Computed values

compound  space group  case  theory  result
ordered Ga0.5Al0.5As  Pmc21  -  DFT-PBEsol  lowest optical phonon at the zone centre (negative if imaginary) 56.37 cm⁻¹
ordered AlAs0.5Sb0.5  R3m  uniaxially strained by -2% along [11-20]  DFT-r2SCAN  lowest optical phonon at the zone centre (negative if imaginary) 63.39 cm⁻¹
Re3Co5  Pmm2  -  MACE-MPA-0 (machine-learned potential)  lowest optical phonon at the zone centre (negative if imaginary) 64.55 cm⁻¹
HfSnS4  I41/a  -  PET-OMat-S (machine-learned potential)  lowest optical phonon at the zone centre (negative if imaginary) 62.68 cm⁻¹
HfPdGe  P4/nmm  -  PET-OMAD-S (machine-learned potential)  lowest optical phonon at the zone centre (negative if imaginary) 75.15 cm⁻¹
ordered W0.5Mo0.5O3  P4mm  at p = 4.5 GPa  SevenNet-0 (machine-learned potential)  lowest optical phonon at the zone centre (negative if imaginary) -91.26 cm⁻¹
Zr3Si3N8  R3  -  PET-MAD-S 1.6 (machine-learned potential)  lowest optical phonon at the zone centre (negative if imaginary) 110.5 cm⁻¹
ZrGa2-type TiAl2  -  uniaxially strained by +0.75% along [001]  MEAM (force field)  lowest optical phonon at the zone centre (negative if imaginary) 184.7 cm⁻¹
ordered AlTe0.25Se0.5S0.25  P3m1  -  PBE+D3(BJ)  lowest optical phonon at the zone centre (negative if imaginary) 22.54 cm⁻¹
ordered Na0.5Li0.5Sn2O3  P-3m1  -  MACE-MPA-0 (machine-learned potential)  lowest optical phonon at the zone centre (negative if imaginary) -60.10 cm⁻¹
HfZr2S6  P-3m1  -  MACE-MPA-0 (machine-learned potential)  lowest optical phonon at the zone centre (negative if imaginary) 42.32 cm⁻¹
Pt2BeGe  Fm-3m  -  SevenNet-0 (machine-learned potential)  lowest optical phonon at the zone centre (negative if imaginary) -181.1 cm⁻¹
InGa2PAs2  P3m1  under uniaxial strain of +3% in the [11-20] direction, other dimensions fixed  GFN1-xTB (tight binding)  lowest optical phonon at the zone centre (negative if imaginary) 34.23 cm⁻¹
rock-salt silicon carbide  -  uniaxially strained by +2.4% along [111]  DFT-PBE  lowest optical phonon at the zone centre (negative if imaginary) 338.5 cm⁻¹
Gd3TiC  Pm-3m  -  SevenNet-0 (machine-learned potential)  lowest optical phonon at the zone centre (negative if imaginary) 70.78 cm⁻¹
LaNaOS  P4/nmm  -  DFT-PBE  lowest optical phonon at the zone centre (negative if imaginary) 44.16 cm⁻¹; mean electronic relative permittivity 4.940; long-wavelength refractive index (mean over directions) 2.223; birefringence (extraordinary less ordinary index) -0.125